DFT results

compound  space group  case  functional  max. principal RI (λ = 1550 nm)
AgGaTeSe  I2_12_12_1  -  r2SCAN+rVV10 with the gap of HSE06, with independent particles  2.93
Zn2SiO4-II  -  -  r2SCAN with the gap of HSE06, with independent particles  1.74
HgZnSeS  R3m  -  r2SCAN+rVV10 with the gap of HSE06, with independent particles  2.78
Cs2In6Ge3Te14  P-3m1  -  r2SCAN with the gap of HSE06, with independent particles  2.76
zincblende GeC  F-43m  -  r2SCAN with the gap of HSE06, with independent particles  2.63
Ga4SnSb2Te  I-42m  gap: HSE06, wavelength: 1550, height: 310  r2SCAN with the gap of HSE06, with independent particles  3.88
YAlSe3  Pm  -  r2SCAN with the gap of HSE06, with independent particles  2.44
SrSnTeO6  P312  gap: HSE06, wavelength: 1550, height: 310  r2SCAN with the gap of HSE06, with independent particles  1.80
CuGa2AsTe2  I-4m2  -  r2SCAN+rVV10 with the gap of HSE06, with independent particles  3.48
Mg2ZnAs2  P3m1  -  r2SCAN with the gap of HSE06, with independent particles  3.39
Th2AsON  P3m1  -  r2SCAN with the gap of HSE06, with independent particles  3.00
Cd8TeS7  F-43m  -  r2SCAN with the gap of HSE06, with independent particles  2.38
KNaSe  Pnma  -  r2SCAN+rVV10 with the gap of HSE06, with independent particles  1.97
Ag2InAlSe4  I-4  -  r2SCAN with the gap of HSE06, with independent particles  2.60
Ga3SiCN3  Pm  -  r2SCAN with the gap of HSE06, with independent particles  2.37
Sr2BiTaO6  C2/m  gap: HSE06, wavelength: 1550, height: 310  r2SCAN with the gap of HSE06, with independent particles  2.20
NaGaTe2  I-42d  -  r2SCAN with the gap of HSE06, with independent particles  2.56
kesterite AgCuZnSnSe4  -  -  r2SCAN with the gap of HSE06, with independent particles  3.11
CuAlSnS4  Imma  -  r2SCAN with the gap of HSE06, with independent particles  2.83
CdGa4P4S  Cm  -  r2SCAN with the gap of HSE06, with independent particles  2.92
Ag8GeS6  Pna2_1  -  r2SCAN with the gap of HSE06, with independent particles  2.80